r2SCAN-D4//ωB97X-D3(BJ) run on gaseous SiMe2(SH), name: dimethyl(sulfanyl)silicon (remark: not checked against measurements) finished: vertical IE = 7.40 eV, adiabatic ionization energy (AIE) = 6.37 eV, electron affinity at the fixed neutral geometry = 0.45 eV, adiabatic electron affinity E_ea = 1.21 eV, vertical electron detachment energy of the anion = 1.94 eV
LAK on r2SCAN geometries run on amorphous InGaZnO4 generated with a cooling rate of 270 K/ps, Zn atom (bonded to 6 O; to 4 O without the defect; 2.86 Å from the defect) at interstitial H (charge -1; as H on metal; nearest metals Ga at 1.5 Å, Zn at 2.5 Å, In at 2.6 Å, Zn at 2.9 Å and In at 3.3 Å) (remark: such values missed their lab check; a learned potential made the glass; usually not the lowest form at this charge) finished: ⁶⁷Zn NMR quadrupolar coupling parameter C_Q = 11.8 MHz
RPBE run on Ge (germanium) (Fd-3m, #227), in shear on (111) along [-1-12], other stresses relaxed (remark: past the first instability in r2SCAN) finished: true (Cauchy) shear stress when sheared by 24.5% = 7.27 GPa, true (Cauchy) shear stress when sheared by 26.2% = 7.12 GPa, true (Cauchy) shear stress when sheared by 28% = 6.68 GPa
r2SCAN+rVV10 run on (111) surface of gold carrying 0.9 Cl per nm² on the terrace, etch step *AuCl2 + *Cl → AuCl3(g) (the Au is an adatom, and takes Cl from the terrace), 1.16 nm² cell (remark: not checked against measurements) finished: reaction energy to the separated products = 4.10 eV, energy change to the adsorbed product in its lowest-energy binding mode found = 0.47 eV, E_des (from the most stable adsorbed form found) = 3.63 eV
a collision-limit estimate on r2SCAN-D4//PBE0-D3(BJ) with Lindemann falloff run on gas-phase reaction Si(CH3)3(N(C(CH3)(NCH(CH3)2))(CH(CH3)2)) → Si(CH3)3(N(C(CH3)(N))(CH(CH3)2)) + CH3CHCH3 (remark: not checked against measurements) finished: log k upper limit (base 10, k in s⁻¹) at 300 °C and 100 Pa N2 = -4.2
HSE06+rVV10 on r2SCAN+rVV10 geometries run on isolated Ag atom on defective free-standing ML 1T-SnS2 (one V_S, upper S sublayer) (remark: the same calculation in r2SCAN+rVV10 missed its lab check) finished: E_b at the lowest-energy site, relative to the free atom (positive = bound) = 2.02 eV, E_TS − E_free atom for penetration through the sheet = -0.73 eV, energy change from an adatom on the pristine sheet to the most stable site = -0.49 eV, E_TS for penetration vs. adatom on the pristine sheet = 0.80 eV
r2SCAN-D4//ωB97X-D3(BJ) run on gaseous CF3CF2CH3, name: 1,1,1,2,2-pentafluoropropane (remark: this method's mean absolute error is over its lab check's limit) finished: vertical IE = 12.12 eV
r2SCAN run on GaAs (gallium arsenide), defect pair of As-site Si and an As-site vacancy, charge 0, atom: Si with 4 Ga at 2.34 to 2.41 Å, part of the defect finished: net Bader charge on Si in the ground state = -0.08 e
RPBE run on [001]-axis Σ29(520) STGB in fcc-Ir (remark: the same calculation in r2SCAN missed its lab check) finished: grain-boundary energy, γ_GB = 1.744 J m-2
RPBE + defect scattering theory run on RuSi (Pm-3m), Ge on Si's site (remark: not checked against measurements) finished: Δρ_0/c in the dilute limit = 0.167 μΩ cm per at.%
r2SCAN run on amorphous Ga2O3, Ga atom (bonded to 4 O; 3.91 Å from the defect) at interstitial H (charge +1; as a hydroxyl; nearest metals Ga at 2.4 Å, Ga at 2.5 Å, Ga at 2.6 Å, Ga at 2.6 Å and Ga at 2.7 Å) (remark: not checked against measurements; a learned potential made the glass; without the cell's charged background, about 0.2 eV higher per unit of positive charge; with the core hole its sign may differ) finished: Ga 1s XPS binding energy shift (initial-state approximation) referenced to the mean of all Ga sites in the defect-free film = 0.07 eV, Ga 1s binding energy shift in the initial-state approximation, relative to the same atom without the defect = 0.02 eV
ωB97M-V//ωB97X-D3(BJ) run on gaseous CoMe(CO)3⁺, doublet, cation of: tricarbonyl(methyl)cobalt finished: electronic spin-state splitting E_quartet − E_doublet = 0.43 eV
RPBE//rev-vdW-DF2 run on surface step CH3OH* + Cl* → CH3O* + HCl* on the (0001) face of ruthenium (remark: not checked against measurements) finished: ΔE_r (each adsorbed species calculated separately) = 1.33 eV
scalar-relativistic PBE0 run on isolated system of one neutral carbon atom and one neutral palladium atom, lowest electronic state found, relative to the separate atoms (remark: not checked against measurements) finished: interatomic potential at 0.45 Å = 770.2 eV, interatomic potential at 0.5 Å = 574.7 eV, interatomic potential at 0.6 Å = 325.7 eV, interatomic potential at 0.7 Å = 179.5 eV, interatomic potential at 0.8 Å = 98.45 eV, interatomic potential at 0.9 Å = 54.00 eV
r2SCAN+rVV10 run on Ti-substituted Pca2₁ HfO2, 6.25% of cation sites, (001) film at -3% biaxial strain, one quasi-random Hf30Ti2O64 cell finished: average Z*_Born(Ti) = 5.16 e, average Z*_Born(Hf) = 5.24 e, average Z*_Born(O) = -2.62 e
LDA run on GaN, layered hexagonal, buckling suppressed by constraint, Gd dopant on 16.7% of cation sites, clamped to the wurtzite phase's (0001) plane at -2% biaxial strain, one quasi-random Ga40Gd8N48 cell (remark: not checked against measurements) finished: a-axis lattice parameter = 3.197 Å, c lattice parameter = 5.695 Å
ωB97M-V//ωB97X-D3(BJ) run on gaseous GaH2(NEt2), name: (diethylamido)dihydridogallium (remark: the ion is at best metastable) finished: Ga 4p character of the excess-electron orbital in the relaxed anion = 64 %, Ga 4s character of the excess-electron orbital in the relaxed anion = 12 %, N 2p character of the excess-electron orbital in the relaxed anion = 9 %, H 1s character of the excess-electron orbital in the relaxed anion = 9 %, proportion of the added electron's orbital lying outside the occupied shells of the free atoms at the optimized anion geometry = 4 %, root-mean-square radius of the excess electron's orbital at the optimized anion geometry = 2.3 Å
harmonic transition-state theory on RPBE//rev-vdW-DF2 run on Ti(NH3)F2* → Ti(NH3)F* + F* on N/Ti-terminated TiN(100) finished: log10 k_f(200 °C) in s⁻¹ = -0.6, log10 k_f(300 °C) in s⁻¹ = 1.9, log10 k_f(400 °C) in s⁻¹ = 3.6, log10(k_rev/s⁻¹) at 300 °C, per site at unit coverages = 13.1
r2SCAN run on ZnO (zinc oxide), defect pair of O-site S and Zn-site Sn, charge +2, atom: Sn with 4 O at 2.00 to 2.15 Å and 1 S at 2.41 Å, part of the defect finished: net Bader charge on Sn in the ground state = 2.25 e
scalar-relativistic CCSD(T) run on isolated system of one neutral lanthanum atom and one neutral gold atom, lowest electronic state found, head-on collision, by centre-of-mass energy (remark: not checked against measurements) finished: closest-approach distance at 1 eV = 2.047 Å, closest-approach distance at 3 eV = 1.954 Å, closest-approach distance at 10 eV = 1.766 Å, closest-approach distance at 30 eV = 1.539 Å, closest-approach distance at 100 eV = 1.270 Å, closest-approach distance at 300 eV = 1.031 Å
r2SCAN+rVV10 run on a free-standing (111) film of 5 cation layers cut from polar orthorhombic (Pca21) ZrO2, polar axis c, with 4 H2O taken up on each face and 1 × (H⁺ taken off on the positive face and H⁺ added on the negative face) per 46 Å² cell (remark: not checked against measurements) finished: surface excess stress parallel to the cell edge of length 7.17 Å (positive values indicate tension) = 1.11 N/m, surface stress f_⊥ (perpendicular to the 7.17 Å cell edge, positive for tension) = 0.73 N/m, absolute shear surface stress along the 7.17 Å lattice vector = 0.02 N/m
LDA run on 3-layer stack of H-MoTe2 in AbA BcB AbA stacking, sites lettered from the bottom, anions in capitals (remark: not checked against measurements) finished: valence-band maximum (VBM) vs. vacuum above the slab = -4.972 eV, E_CBM − E_vac (top side) = -4.122 eV
HSE06-D3//r2SCAN+rVV10 run on CF2 adsorbed at the hydroxylated (111) facet of bixbyite-structured Y2O3 bearing 3.1 bridging OH groups per nm², coverage 0.52 per nm², reacted: split into CO (with O from the surface, on Y) and 2 × F (on Y), 2 C-F bonds opened (remark: not checked against measurements; other products may be lower) finished: reaction energy for chemisorption from the gas, with reaction at the surface (negative = exothermic) = -5.17 eV
r2SCAN+rVV10 with HSE06 band edges run on zinc-blende GaSb (F-43m), As on Sb's site, in the growth that favours it most, with chemical potentials relative to the elements of -0.46 eV for As and 0 eV for Sb (remark: an unsure finite-size correction; not checked against measurements) finished: energy of formation for net charge 0 with the electron chemical potential at the VBM = 0.20 eV, ΔH_f (E_F = E_VBM + E_g/2) = 0.20 eV
B3LYP-D4/C-PCM run on INT2 on the aqueous-phase pathway for Si–N bond breaking by H3PO4 in the Si(NH2)2F-NHSiH3 cluster model of silicon nitride, 4 further explicit waters, etchant at 1 mol/L, associative path; at this point: adduct finished: d(Si–N) for the bond to the leaving group = 1.710 Å, length of the new Si-O bond = 1.658 Å, ∠(new ligand–central atom–leaving group) = 123 deg
ωB97M-V//ωB97X-D3(BJ) run on gas-phase dissociation ZrCl2(OtBu)⁻ → ZrCl(OtBu)⁻ + Cl (remark: not checked against measurements) finished: energy of dissociation at 0 K = 5.23 eV
HSE06 on r2SCAN geometries run on a-InGaZnO (In:Ga:Zn = 2:2:1), Zn atom (bonded to 5 O at 2.00 to 2.25 Å), defect-free, quenched sample 3 (remark: such values missed their lab check; a learned potential made the glass) finished: ⁶⁷Zn NMR quadrupolar coupling parameter C_Q = 12.5 MHz
r2SCAN+rVV10 run on bare W(110), (cyclopentadienyl)trimethoxohafnium adsorbed on a full inhibitor layer of aniline (bound by aniline → C6H6N* + ½ H2; 2.0 per nm²), 1.48 nm² cell (remark: not checked against measurements) finished: ΔE_ads for the molecularly adsorbed state (negative = stable) = -1.12 eV
r2SCAN+rVV10 run on polar o-phase of ZrO2 (Pca2_1) with Sn substituting 6.25% of the cations and 1.56% of the O sites left vacant without charge compensation, stress-free, one quasi-random Zr30Sn2O63 cell, single domain, axis 1 the long one and 3 along the polarization as counted from fluorite (remark: not checked against measurements) finished: C11 = 336 GPa, C22 = 359 GPa, C33 = 356 GPa, C23 = 116 GPa, C13 = 91 GPa, C12 = 125 GPa
transition-state theory on optB88-vdW//r2SCAN+rVV10 run on bare Cu(111), reaction Zr(NMe2)4 → C8H23N4Zr* + H* (by C-H scission; Zr(NMe2)4 = tetrakis(dimethylamido)zirconium) at a full inhibitor layer of butanethiol (bound by BuSH → C4H9S* + ½ H2; 6.1 per nm²), less one molecule per cell,, 1.48 nm² cell, gas at 10 Pa (remark: not checked against measurements; with estimated vibrations) finished: Arrhenius activation energy E_a with the adsorbed state as initial state, T = 250 °C = 2.38 eV, lg(k/s⁻¹) for the reaction starting from the adsorbed state, 250 °C = -12.2, log10 γ (γ = reaction probability per collision) at 250 °C = -23.5
HSE06 (partly with r2SCAN force constants) + T-matrix and Boltzmann transport run on cubic boron arsenide, B-site C, charge +1, no free-carrier scattering, 1e20 defects/cm³ (remark: the same calculation in r2SCAN missed its lab check on dopants that give free carriers) finished: mean inverse phonon lifetime at 1.5 THz from defect-induced force-constant changes alone = 0.0044 ns⁻¹, mean inverse phonon lifetime at 2 THz from defect-induced force-constant changes alone = 0.017 ns⁻¹, mean inverse phonon lifetime at 3 THz from defect-induced force-constant changes alone = 0.13 ns⁻¹, mean inverse phonon lifetime at 4 THz from defect-induced force-constant changes alone = 0.76 ns⁻¹, mean inverse phonon lifetime at 6 THz from defect-induced force-constant changes alone = 5.8 ns⁻¹, mean inverse phonon lifetime at 8 THz from defect-induced force-constant changes alone = 5.0 ns⁻¹
B2GP-PLYP-D3(BJ)//ωB97X-D3(BJ) run on dissociative electron ionisation of an isolated BBr2(SH) molecule into BBr(SH)⁺, atomic bromine and 2 outgoing electrons (remark: not checked against measurements) finished: thermochemical onset at 0 K = 11.25 eV